Computed values

According to r2SCAN meta-GGA, S substituted for the threefold N of a dangling bond backed by two Si and one Ga, near the interface of Si3N4 with the polar faces of GaN (interface 1, GaN (0001) (Ga face)/amorphous Si3N4, d = 1.3 Å into the Si3N4) (remark: one site in one model; not checked against measurements) has a passivation reaction energy (negative if exothermic) exchanging atoms with orthorhombic S8 and N2 molecules (Fermi level at mid-gap of GaN) of -0.42 eV.